Ca2HfZrS6 (R3) was studied in PBE0@PBE, where its calculated largest Eg near the Fermi energy equals 3.373 eV and its calculated gap between the highest occupied and lowest unoccupied levels equals 3.373 eV.